Computed values

compound & symmetry & method & remark & Pugh ratio (K/G) & speed of longitudinal sound waves [km s⁻¹] & shear sound velocity [km s⁻¹] & Debye sound velocity v$_{D}$ [km s⁻¹] & Θ$_{D}$ [K] & κ$_{L}$,min [W/m·K] \\
\hline
Ga$_{8}$Pd$_{2}$Rh & C2/m & DFT (r2SCAN) & metallic, and in good metals electrons carry most of the heat & 3.24 & 4.18 & 1.96 & 2.20 & 259 & 0.70 \\
hexagonal F$_{6}$K$_{2}$Mn & - & r²SCAN+U & - & 1.90 & 3.95 & 2.20 & 2.44 & 300 & 0.79 \\
CaO$_{12}$S$_{3}$Ti & R3c & DFT (r2SCAN) & - & 2.55 & 6.18 & 3.13 & 3.51 & 428 & 1.2 \\
AuSiY & P6$_{3}$/mmc & DFT (r2SCAN) & metallic, and in good metals electrons carry most of the heat & 2.04 & 4.59 & 2.50 & 2.78 & 302 & 0.71 \\
Sc8CTe4S3 & R-3m & DFT (r2SCAN) & metallic, and in good metals electrons carry most of the heat & 1.47 & 5.80 & 3.46 & 3.83 & 416 & 0.94 \\
Nb3S & I-42m & DFT (r2SCAN) & metallic, and in good metals electrons carry most of the heat & 2.28 & 6.29 & 3.31 & 3.70 & 435 & 1.1 \\
NbRhSn & F-43m & DFT (r2SCAN) & - & 2.41 & 5.45 & 2.82 & 3.15 & 349 & 0.85 \\
Ba3Rh4Cu2 & C2/m & DFT (r2SCAN) & metallic, and in good metals electrons carry most of the heat & 2.93 & 3.63 & 1.76 & 1.97 & 206 & 0.49 \\